DFT results

amorphous InGaZnO4 of low density (4.75 g/cm³), In atom (neighbours O at 2.08, 2.09, 2.11 and 2.12 Å; H at 2.00 Å; nearest metal Zn at 3.13 Å; 2.0 Å from the defect) at an O vacancy holding two H (charge +1; as two H on metals; the missing O was bonded to 2 In and 1 Ga; nearest metals Ga at 1.7 Å, In at 2.0 Å, In at 2.4 Å, Ga at 3.3 Å and Zn at 3.9 Å) / LAK on r2SCAN geometries (remark: a learned potential made the glass; the structure isn't a minimum in HSE06; the isotropic part lacks core polarization; this form is never the stable one in HSE06) / isotropic ¹¹⁵In HFCC -63.7 MHz / ¹¹⁵In A-tensor principal value (smallest by absolute value) -62.5 MHz / second-strongest principal hyperfine coupling to the indium-115 nucleus -63.9 MHz / principal ¹¹⁵In hyperfine coupling constant of greatest magnitude -64.7 MHz